DFT results

- clean Si(111)-2×2 with adatoms, band of the antisymmetric Ge-H stretch of GeH3 bonded to Si (2 modes per cell) at the reacting site after the step GeH4(g) → GeH3* + H* (at an adatom and the nearest rest atom (bare Si and bare Si)), cell area 1.5 nm²: rev-vdW-DF2 (remark: not checked against measurements; the product may have lower forms) absolute IR intensity A per cell (E-field perpendicular to the surface) 0.6 km/mol
- reaction Ni(CH2CHCH2)(Cp)* → Ni(CH2CHCH)(Cp)* + H* on Si-terminated NiSi2(111) precovered with 5.2 I per nm², surface cell area 1.15 nm²: harmonic transition-state theory on RPBE//rev-vdW-DF2 (remark: the barrier may be too high, as the path starts above the reactants' lowest state; the barrier may be too low, as DFT didn't follow the whole path; may be too fast, as any rise to the separated fragments isn't counted; the reactant is unbound in this method, so this means little) log10 kf(200 °C) in s⁻¹ -1.8, log10 kf(300 °C) in s⁻¹ 0.7, log10 kf(400 °C) in s⁻¹ 2.5
- chlorine-doped α-Ga2O3, R-3c, with Cl substituting for 1.04% of the O atoms (6.5×10²⁰ /cm³), periodic charge-neutral doping, pristine r2SCAN lattice constants, SOC not included: r²SCAN (remark: the same calculation in HSE06 missed its lab check) optical effective mass along the c axis (undoped host, rigid bands, same electron concentration) 0.385 mₑ, m*_opt ⊥ c (undoped host, rigid bands, same n) 0.368 mₑ
- amorphous mixed oxide of indium, gallium and zinc in the atomic proportions 3:1:1, In atom (bonded to 6 O; 2.99 Å from the defect) at interstitial H (charge -1; as a hydroxyl; nearest metals Ga at 2.4 Å, Ga at 2.4 Å, In at 3.0 Å, In at 3.0 Å and Zn at 3.3 Å): LAK on r²SCAN geometries (remark: such values missed their lab check, which had only other elements; a learned potential made the glass; metals trap two of the electrons, and in HSE06 such forms are almost never as stable as charge +1; includes a lasting rearrangement of the glass) C_Q (e²qQ/h) of ¹¹⁵In -158 MHz
- indium gallium oxide (amorphous, 1 In per 5 Ga), O atom (of a hydroxyl; neighbours Ga at 1.98 Å (which has 6 O), In at 2.23 Å (7 O); H at 0.964 Å; 0.96 Å from the defect) at interstitial H (charge -1; as a hydroxyl; nearest metals Ga at 2.6 Å, In at 2.7 Å, Ga at 2.8 Å, Ga at 3.1 Å and Ga at 3.2 Å): LAK ΔSCF on r²SCAN geometries (remark: a learned potential made the glass; metals trap two of the electrons, and in HSE06 such forms are almost never as stable as charge +1; includes a lasting rearrangement of the glass; without the cell's charged background, about 0.2 eV higher per unit of positive charge) O 1s XPS binding energy shift vs. the mean over O atoms in the defect-free film 0.80 eV
- a free-standing (001) film of 6 cation layers cut from monoclinic (P21/c) ZrO2, 2×1 cell, bare, doped with 2 Sm for Zr and 1 O vacancy per 54 Å² cell, dopants in the second cation layer: one-shot HSE06 on r²SCAN+rVV10 orbitals and geometries (remark: the same calculation in r2SCAN+rVV10 missed its lab check; includes a lasting rearrangement of the host; the doped film is only metastable with the dopants in the middle; includes a rearrangement of a face with the dopants in the middle) E_seg (vs. film center, < 0 favorable) -0.634 eV per Sm
- OH-terminated monoclinic ZrO2(001) (7.5 bridging OH nm⁻²), band of the O-H stretch of OH bonded to two Zr (one mode per cell) at the reacting site after the step O-H* + HfCl4 → O-HfCl3* + HCl, cell area 1.1 nm²: GGA-PBEsol (remark: not checked against measurements; the product may have lower forms; rough, from few k-points) IR intensity per cell summed over both in-plane directions 77 km/mol
- the second transition state in the aqueous cleavage of the Ge-O bond of Ge(OH)-OGeOH (a cluster model of GeO) by HF2⁻, 3 further explicit waters, etchant at 1 mol/L, associative path; at this point: H transfer: ωB97M-V/SMD//B3LYP-D4 Ge-O Wiberg bond order (bond to the leaving group) 0.56, intrinsic atomic orbital (IAO) charge on the Ge center 0.84 e, IAO atomic charge on the departing O atom -0.82 e
- beta-gallia (C2/m), complex formed by a Ga monovacancy and a S dopant on an O site (V_{Ga}–S_{O}), Ga site: 4-fold O coordination, mean distance 1.84 Å, O site: 3-fold Ga coordination, mean distance 1.87 Å, net moment 0 μB (q = +3) and 1 μB (q = +2): HSE06 + one-dimensional multiphonon theory (remark: it has rearranged away from the named sites; the same atoms are lower as another defect; one charge is never the lowest (negative U); one vibration describes it poorly; from an extrapolated curve; such values missed their lab check badly, and real capture can be far faster) σn(T = 150 K) for direct multiphonon capture of an electron at a defect of charge +3 2.4e-14 cm²
- reaction Cu(CF3C(O)CC(CF3)O)(hfac)* → Cu(hfac)* + CF3C(O)CC(CF3)O* on Al/Cu-terminated θ-CuAl2(101), hfac: hexafluoroacetylacetonate: harmonic transition-state theory on RPBE//rev-vdW-DF2 log₁₀(k_−1/s⁻¹), reverse step, per site with θ = 1 for each reacting adsorbate, T = 300 °C 5.9
- Mo_Si near the interface of monolayer MoS2 capped with amorphous SiO2, 5.3 Å from interface 2 in a-SiO2, coordinated by 4 O: HSE06+D3(BJ) (remark: one site in one model; shallow levels aren't counted) stable charge q (EF at the ML MoS2 VBM) 1 e, energetically favored charge state for a Fermi energy at the bottom of the conduction band of single-layer MoS2 0.00 e
- orthorhombic Mo2C (molybdenum hemicarbide) (Pbcn), Rh impurity, chemical potentials bounded by the elemental phases or spontaneous vacancy formation, competing compounds not considered: RPBE on r²SCAN geometries (remark: the same calculation in r2SCAN missed its lab check) equilibrium activation energy Q for diffusion via Mo vacancies in the Mo-rich limit, measured from its lowest-energy site 4.78 eV, equilibrium activation energy Q for diffusion via Mo vacancies in the C-rich limit, measured from its lowest-energy site 4.51 eV
- aqueous equilibrium [Cd(C2H4NO2)(H2O)4]⁺ + H2O ⇌ [Cd(C2H4NO2)(OH)(H2O)4] + H⁺, ligand, in any protonation state: glycinate: LC-ωPBE-D3(BJ)/SMD//B3LYP-D4 with no outer waters and a literature proton hydration energy (remark: the same calculation in ωB97M-V/SMD missed its lab check; the method's mean absolute error on like measurements is 4.1 log units) acid dissociation constant (pKa) at 25 °C 18.2
- clean (010) face of orthorhombic NiSi (Pnma, shortest axis b), N atom (in C8H24N4Ta; bonded to 2 C and Ta, and to Si of the surface) of reacted Ta(NMe2)5 (split into C8H24N4Ta (on Ni and Si) and C2H6N (on Ni and Si)), surface coverage 0.44 nm⁻²: r²SCAN ΔSCF on r²SCAN+rVV10 geometries (remark: not checked against measurements; the thin slab distorts; the surface is metastable, as it has a lower form; other products may be lower) core-level N 1s binding-energy shift (relative to N bonded to 2 C and Ta in gaseous Ta(NMe2)5, a mean over 5 such atoms, after adding the adsorbate-free surface's work function) 1.56 eV, initial-state part of the N 1s shift (relative to N bonded to 2 C and Ta in gaseous Ta(NMe2)5, a mean over 5 such atoms, after adding the adsorbate-free surface's work function) 3.54 eV, final-state (screening) part of the N 1s shift (relative to N bonded to 2 C and Ta in gaseous Ta(NMe2)5, a mean over 5 such atoms, after adding the adsorbate-free surface's work function) -1.98 eV
- [Bi(C2O4)(OH)(H2O)3] species in an aqueous medium, pentagonal pyramidal, singlet, ligand bound by 2 carboxyl O; ligand, in any protonation state: oxalate: B3LYP-D4/C-PCM with no outer waters highest normal-mode frequency (harmonic) 3830 1/cm
- the aqueous oxidation of the Si-C bond of Si(OSiH3)2(OH)-CH3 (a cluster model of a low-k organosilicate) by H2O2 with F⁻, 3 further explicit waters, etchant at 1 mol/L, its parts already together, multistep oxidation: r²SCAN-D4/SMD//B3LYP-D4 (remark: this method missed its lab check; in ωB97M-V/SMD it lies below a neighboring minimum, so is no barrier from that side) G_rel of the Si–O bond-forming, H-transfer transition state TS1 (25 °C, zero at separated reactants) 65.1 kJ/mol
- H-terminated 4H-SiC(11-20), reaction CH4(g) + H* → CH3* + H2(g) (exchange with a surface group; the two bonds swap partners) at a surface Si atom, 1.07 nm² supercell: transition-state theory on rev-vdW-DF2//r²SCAN+rVV10 (remark: not checked against measurements) decadic logarithm of the rate of passage over the barrier (s⁻¹ per empty site) starting from gas at 1 Torr and 1100 °C -8.0, decadic logarithm of the rate of passage over the barrier (s⁻¹ per empty site) starting from gas at 1 Torr and 1350 °C -6.1, decadic logarithm of the rate of passage over the barrier (s⁻¹ per empty site) starting from gas at 1 Torr and 1600 °C -4.6
- alpha-aluminium oxide, complex formed by H at an interstitial site and a C dopant on an O site (H_{i}–C_{O}), net magnetization 0 μB (q = +3), 1 μB (q = +2), metastable geometry for q = +2: HISS (remark: it has rearranged away from the named sites; one charge is never the lowest (negative U); such values missed their lab check) relaxation energy in charge state +3, from the equilibrium geometry of charge state +2 3.37 eV, relaxation energy in charge state +2, from the equilibrium geometry of charge state +3 4.40 eV
- zircon (ZrSiO4), complex formed by a N dopant on an O site and a La dopant on a Zr site (N_{O}–La_{Zr}), charge +1, spin 1/2, about C1 symmetry, nucleus: O with 1 N at 1.37 Å, 1 Si at 1.75 Å and 1 Zr at 2.28 Å, 1.37 Å from the atom with the most spin: PBEsol on HSE06 geometries (remark: a lower, rearranged state exists) isotropic ¹⁷O hyperfine constant A_iso -9.27 MHz, ¹⁷O dipolar hyperfine coupling T (A∥ = a_iso + 2T) -26.5 MHz, ¹⁷O CQ -11.3 MHz, ∫(ρ↑ − ρ↓) dV over the atom's Voronoi cell 0.156 electrons
- SiHCl3 adsorbed on bare GaAs(110), coverage 0.74 per nm², reacted: split into SiHCl2 (on As) and Cl (on Ga), 1 Si-Cl bond opened: RPBE-D3//r²SCAN+rVV10 (remark: the same calculation in r2SCAN+rVV10 missed its lab check; other products may be lower) reactive chemisorption energy, gas-phase reference (negative = exothermic) -1.04 eV
- a single Sn adatom on α-cristobalite SiO2(101) with 2.4 OSiMe3 and 2.4 OH per nm², unreacted with the surface: HSE06+D3(BJ)//r²SCAN+rVV10 (remark: the same calculation in r2SCAN+rVV10 missed its lab check; an atom lies within the surface) energy required to remove the adatom from the surface to vacuum as a free atom 0.80 eV
- gallium zinc oxide (amorphous, 1 Ga per 1 Zn), O atom (bonded to 2 Ga and 1 Zn; 3.37 Å from the defect) at interstitial H (charge +1; as a hydroxyl; nearest metals Zn at 2.3 Å, Ga at 2.6 Å, Ga at 2.6 Å, Zn at 2.6 Å and Zn at 2.7 Å): HSE06 on r²SCAN geometries (remark: such values missed their lab check; a learned potential made the glass) NQCC C_Q for ¹⁷O 4.71 MHz
- gallium dangling bond back-bonded to three nitrogen atoms near the interface of SiO2 on polar GaN faces, 0.7 Å into the GaN from interface 1, the Ga face, (0001), of GaN against SiO2, total charge 0, reaction: among the atoms of Ga-H + NH3, a step that breaks Ga-H and N-H and forms Ga-N and H-H: r²SCAN+rVV10 (remark: one path at one site in one model; a more direct path may be much lower; not checked against measurements) Ea,fwd 1.57 eV, reverse reaction barrier 0.36 eV
- Li atom inserted into amorphous W4N, starting positions at the largest voids, after relaxation, mean over sites: r²SCAN (remark: a learned potential made the glass) Li Bader charge in the transition state for the lowest-barrier migration hop 0.81 e, Bader volume of Li at the saddle point of the lowest-barrier hop 2.6 Å^3, Li magnetic moment at the saddle point of the easiest hop 0 μB, Li nearest-neighbor distance in the transition state of the easiest hop 1.92 Å
- P in fcc Ir (at the Σ7 (321)[-111] STGB), sitting substitutionally on Ir positions, solute excess counted as 3.62 solute atoms per nm²: LAK + Landauer transport (remark: the same calculation in r2SCAN missed its lab check on pure metals' clean boundaries; the solute changed the boundary's structure; may not be converged) solute-induced increase in specific grain boundary resistance 0.027 fΩ m², ASR (area-specific resistance) 0.844 fΩ m², mean reflection coefficient for electrons 62.5 %, G/A (Landauer) 0.7406 ×10¹⁵ S/m²
- Rh(CO)2(ads) → Rh(CO)(ads) + CO(ads) on Rh(100): r²SCAN+rVV10//rev-vdW-DF2 (remark: this method puts whole depositions too far uphill) ΔE of reaction with adsorbates at infinite separation 0.11 eV
- fluorinated anatase TiO2(101) at 10.3 F/nm², reaction Ti* + NH3(g) → Ti(NH3)* at a top Ti atom (originally bonded to 4 O and 2 F), 1.16 nm² surface cell: r²SCAN+rVV10 (remark: not checked against measurements) ligand uptake energy (negative = exothermic) -0.77 eV
- cubic (B1) Zn0.67Mg0.33O with 8.33% Li on the cation sublattice and 4.17% compensating vacancies on the O sublattice, zero external stress, random alloy modelled by one Zn28Mg16Li4O46 SQS: LDA (remark: the same calculation in r2SCAN+rVV10 missed its lab check) energy relative to the wurtzite phase -11.2 meV per formula unit
- tetragonal lead titanium oxide, Cd dopant on a Ti site (Cd_{Ti}): DD-RSH-CAM nearest-neighbour distance dNN of Cd (neighbour: O), charge 0 2.14 Å, off-center displacement of Cd (charge state 0) 0.15 Å, nearest-neighbour distance dNN of Cd (neighbour: O), charge -2 2.13 Å, off-center displacement of Cd (charge state -2) 0.19 Å
- amorphous-phase Na2Si2O5, reaction Na-O + NH3 → Na-NH2 + H-O of one molecule with one Na-O bond, at a representative 2.24 Å Na–O bond, with the attacked Na coordinated by 5 O, and the leaving O by 1 Si and 3 Na at 86°, 116° and 120° to that bond: r²SCAN+rVV10 (remark: a learned potential made the glass; other bonds change too; includes a lasting rearrangement of the glass) zero-point contribution to the precursor-state energy (referenced to the gas-phase molecule and pristine glass) 0.13 eV
- Cu2Al3 (P-3m1), free-standing 2.91 nm thick (10-10) film, 25 atomic layers, both faces Al-terminated: PBEsol on rescaled r²SCAN geometries (remark: not checked against measurements) per-atom excess energy E_exc vs. bulk (0 K, extra atoms vs. Al metal) 0.087 eV per atom, surface energy per nominal area at 0 K (excess atoms referenced to Al metal) 1.40 J m⁻²
- V_O–H pair near the monoclinic HfO2(001)/amorphous SiO2 heterointerface, d_int = 2.0 Å (in a-SiO2, from interface #1): HSE (remark: one site in one model; the passivant doesn't stay bonded at the defect; this method missed its lab check) isotropic Si-29 hyperfine coupling constant of the atom with the largest spin density, charge state +2 -1118.5 MHz